Simulation summary

[MACE-MPA-0 (machine-learned potential)] Sn3AgPd5 in P6_3/mcm, (10-10) slab, film 13.7 angstroms in thickness: surface energy γ = 0.74 J/m²
[SevenNet-l3i5 (machine-learned potential)] NbTaO5 in P2_1/m, (0 1 0) slab, film 9.6 angstroms in thickness: surface energy γ = 0.74 J/m²